Calculated properties

When Ca(AsF6)2 in I-42d is calculated with r2SCAN, the calculated lowest direct bandgap is 6.63 eV. When KRhPaS3 in Cmcm is calculated with r2SCAN, the E_form is -1.52 eV per atom. We ran r2SCAN on F6KOs in R-3 and found that its gap to the next-higher conduction band in the same spin channel is 0.01 eV, its m_dh* is 46 mₑ, its valence-band effective DOS at 300 K is 7.8e+21 per cm³ and its spacing between the uppermost valence band and the next one of like spin is 0.00 eV. We ran r2SCAN on BaCsO4Pa in I4mm and found that its 5p orbital population per Cs atom (occupied states) is 5.9, its barycentre of the filled part of the Cs 5p band referenced to the valence band edge E_v is -7.14 eV, its 5p orbital population per Ba atom (occupied states) is 5.9, its barycentre of the filled part of the Ba 5p band referenced to the valence band edge E_v is -11.72 eV, its 6d orbital population per Pa atom (occupied states) is 1.7 and its barycentre of the filled part of the Pa 6d band referenced to the valence band edge E_v is -2.86 eV. We ran r2SCAN on BaZn3Sn4O12 in Im-3 and found that its shear elastic modulus is 85.4 GPa, its elastic modulus is 223 GPa, its Poisson ratio is 0.30, its theoretical density is 7.02 g/cm3, its inverse volume compressibility is 188 GPa and its universal anisotropy is 0.20. When Au2Ho7Te2 in C2/m is calculated with r2SCAN, the net non-4f spin moment including spin–orbit interaction is 1.04 μB per formula unit. We ran r2SCAN on TaZr in P4/nmm and found that its ε_2^inter(3 eV) is 13 and its ε_2^inter(5 eV) is 17. When HfMoRhTi in F-43m is calculated with r2SCAN, the Re ε_r at 633 nm wavelength is 2.7 and the imaginary part of the dielectric constant at a wavelength of 633 nm is 25. We ran r2SCAN on AuBaS3Y in Cmcm and found that its bulk elastic modulus is 55 GPa. We ran r2SCAN on MnRhGe in Pnma and found that its shortest Rh–Ge bond length is 2.42 Å and its shortest Mn–Ge bond length is 2.70 Å. When B2Co5Mg2Ni in P4/mbm is calculated with r2SCAN, the free-carrier plasma frequency is 2.56 eV, the √⟨v_F²⟩ is 2.25 ×10⁵ m/s, the product of electrical resistivity ρ and carrier mean free path λ is 21.9 ×10⁻¹⁶ Ω m², the min. plasma freq. is 1.73 eV, the ω_p,max is 3.70 eV and the product of resistivity and electron mean free path along the most favourable axis is 11.0 ×10⁻¹⁶ Ω m². When Sr2NiIrO6 in P1 is calculated with r2SCAN+U, the E above hull is 0.0 meV atom⁻¹, the theoretical density is 7.12 g/cm3 and the energy of formation including the spin-orbit interaction is -2.021 eV per atom. When Y4MgIn3 in I4/mmm is calculated with r2SCAN (remark: metallic, and in good metals electrons carry most of the heat), the B/G is 2.02, the longitudinal acoustic velocity is 4.13 km s⁻¹, the v_t is 2.25 km s⁻¹, the mean sound speed is 2.51 km s⁻¹, the T_Debye is 251 K and the theoretical minimum κ_L is 0.54 W m⁻¹ K⁻¹. When PdPt3Sr2Zn4 in P-4m2 is calculated with r2SCAN, the 4d orbital population per Pd atom (occupied states) is 9.6, the E_F-referenced center of mass of the occupied Pd 4d partial DOS is -2.97 eV, the 5d orbital population per Pt atom (occupied states) is 9.5, the E_F-referenced center of mass of the occupied Pt 5d partial DOS is -3.08 eV, the 3d orbital population per Zn atom (occupied states) is 10 and the E_F-referenced center of mass of the occupied Zn 3d partial DOS is -7.28 eV. We ran r2SCAN on Y2Sc3Ni2 in C2/m and found that its 4d orbital population per Y atom (occupied states) is 2.2, its E_F-referenced center of mass of the occupied Y 4d partial DOS is -1.37 eV, its 3d orbital population per Sc atom (occupied states) is 1.8, its E_F-referenced center of mass of the occupied Sc 3d partial DOS is -1.40 eV, its 3d orbital population per Ni atom (occupied states) is 8.9 and its E_F-referenced center of mass of the occupied Ni 3d partial DOS is -2.16 eV. When Cs3PaPu2Se6 in C2/m is calculated with r2SCAN+rVV10, the average QTAIM atomic volume of Cs is 38.0 Å^3, the average QTAIM atomic volume of Pa is 22.1 Å^3, the average QTAIM atomic volume of Pu is 23.0 Å^3 and the average QTAIM atomic volume of Se is 37.2 Å^3. When LiRbSe2Tl in C2/m is calculated with r2SCAN+rVV10, the volume per atom is 31.3 Å³ per atom. When AuCaNSr2 in P4/mmm is calculated with r2SCAN+rVV10, the shear elastic modulus is 27.5 GPa, the elastic modulus is 69.8 GPa, the Poisson ratio is 0.27, the theoretical density is 5.59 g/cm3, the inverse volume compressibility is 50.9 GPa and the universal anisotropy is 0.50. We ran r2SCAN on Ag2BiF8Pb in P-1 and found that its total magnetic moment per atom is 0.08 μ_B/atom. We ran r2SCAN on MnPt2 in Cmcm and found that its Fermi-level density of states is 0.62 per eV per atom. We ran r2SCAN on antifluorite Mg2Pb and found that its average QTAIM atomic volume of Mg is 8.6 Å^3 and its average QTAIM atomic volume of Pb is 62.5 Å^3. When LiAl(IO3)4 in P-1 is calculated with r2SCAN+rVV10, the effective mass of electrons is 1.30 mₑ. We ran r2SCAN on Ba2BiLaO6 in C2/m and found that its second-order elastic constant C44 is 43.8 GPa, its second-order elastic constant C55 is 60.4 GPa, its second-order elastic constant C66 is 28.8 GPa, its second-order elastic constant C15 is 7.2 GPa, its second-order elastic constant C25 is -14.5 GPa and its second-order elastic constant C35 is -11.8 GPa. When Mn5TiV4 in P4/mmm is calculated with r2SCAN, the logarithmic volume derivative of the magnetic moment is 2.92 and the inverse volume compressibility is 68.6 GPa.